Compound & Space group & Case & experiment & Theory & Remark & net magnetization [μ_B/atom] \\
\hline
Mn$_6$CAs$_2$ & P$\bar{3}$1m & at 10 GPa & - & PBEsol & doubtful & 0.12 \\
Zr4Fe7Ge6 & Im-3m & +1.5% biaxial strain in the (001) plane & - & r²SCAN & - & 1.00 \\
MnCr$_2$SnO$_6$ & R3 & - & - & PBEsol & - & 0.10 \\
TiBrI$_2$ & Ama2 & - & - & HSE06+D3(BJ) & - & 0.25 \\
Pd$_3$Fe$_7$ & C2/m & spins alternating (010) planes & - & PBEsol & - & 0.00 \\
WCrSi4C6 & P3m1 & +1.6% biaxial strain in the (0001) plane & - & r²SCAN & - & 0.17 \\
BaSrFe2O6 & P4/mmm & - & - & HSE12s & - & 0.80 \\
VCo & P4/nmm & - & - & AM05 & - & 0.41 \\
La$_3$LuCo$_4$Sn$_2$ & Amm2 & at 3 GPa & - & PBEsol & - & 0.11 \\
CeAs$_5$ & P2$_1$/m & at 4.5 GPa & - & PBEsol+SOC & - & 0.02 \\
FePt$_3$ & I4/mmm & - & FePt3 (disordered, Fm-3m): saturation moment per atom 1 μB (disordered by plastic deformation, 24.9 at.% Fe) & HSE06 & - & 1.18 \\
MnPt2Li & Fm-3m & - & - & r²SCAN & not the ground state & 1.13 \\
Au2Cu2O3 & I41/amd & - & - & PBEsol & doubtful & 0.09 \\
Co$_3$Al$_2$ & P4/mmm & - & - & LDA (VWN) & - & 0.38 \\
EuFCl & P4/nmm & -1% uniaxial strain along [001] & - & PBEsol+SOC & - & 2.32 \\
C$_2$H$_8$MnN$_2$O$_4$Te$_2$ & P2$_1$/c & at 8 GPa & - & DD-RSH-CAM & - & 0.26 \\
LiNi2IO6 & R3 & - & - & BEEF-vdW & - & 0.00 \\
Fe$_2$Co$_3$Ga & Cmmm & - & - & r2SCAN-L & - & 1.64 \\
Ru$_5$CoNi$_2$ & I4/mmm & at 16 GPa & - & LDA (VWN) & - & 0.18 \\
NiPd$_2$Fe & P4/mmm & - & - & r²SCAN & - & 1.21 \\
CaSc2FeSe6 & R-3 & - & - & r²SCAN & doubtful & 0.45 \\
Fe2PdMn6 & C2/m & on the lattice of Fe2PdNi6 & - & PBEsol & doubtful & 0.19 \\
YMn2Co2 & I4/mmm & +1% biaxial strain parallel to (110) & - & r²SCAN & doubtful & 0.00 \\
NpFe$_2$ & Fd$\bar{3}$m & - & saturation moment per atom 0.867 μB (cubic Laves phase (MgCu2 type), magnetization) & PBEsol+SOC & doubtful & 0.00 \\